Simulation summary

a Si dangling bond (backed by two O and one Si) with added H near the interface of SiO2 on Si(110) (1.4 Å into the amorphous SiO2 from interface 1) was studied in r2SCAN (remark: one site in one model; this method missed its lab check), where its relaxed Si-H bond length, charge 0 equals 1.475 Å, its harmonic ν(Si-H) at charge state 0 equals 2256 cm-1, its fundamental Si-H stretch frequency (anharmonic), charge state 0 equals 2190 cm-1, its harmonic Si-D stretch wavenumber at charge state 0 equals 1623 cm-1 and its anharmonic fundamental Si–²H stretch wavenumber, charge state 0 equals 1589 cm-1.